crystal	symmetry	functional	result	observed
Mg3(BO3)2	Pnnm	derived from the RPA on the volume (on r²SCAN's orbitals)	density calculated in the random-phase approximation 3.103 g/cm^3	density 3.1 g/cm³ (kotoite, natural mineral)
hexagonal Al₆FeSi₂	P6̄2m, no. 189	r2SCAN meta-GGA	average volume per atom 15.2 Å^3/atom	-